We ran vdW-DF3-opt2 on a neutral vacant Sn site (next to 4 Se and 2 Te) in SnPbSeTe (Pmm2) (32-atom simulation cell) and found that its computed E_LUMO − E_HOMO is 0.000 eV.